DFT results

monoclinic Hf6C5 (C2/m) | LDA | density of electronic states g(E) within roughly 0.4 eV on either side of the Fermi level: 0.240 states/eV per atom
Ag10P2S8I3Cl (Cm) | WC (remark: doubtful: it includes the strain energy of another functional's geometry) | energy of mixing ΔE_mix (reference states: Ag5PS4Cl2 and Ag5PS4I2, both in space group Amm2): -2.6 meV atom⁻¹
orthorhombic In2PBr (Pmn21) | PBE+D3(BJ) | bulk elastic modulus: 18 GPa
SiO2, (0001) slab, ≈7 Å thick, O → S substitution at the outermost O sites | HSE06@PBE | IP: 7.96 eV